Simulation summary

When Zn₈Be₂₃GeTe₃₂ (P4̄2m, no. 111) is calculated with r2SCANh, the theoretical band-gap energy is 1.74 eV.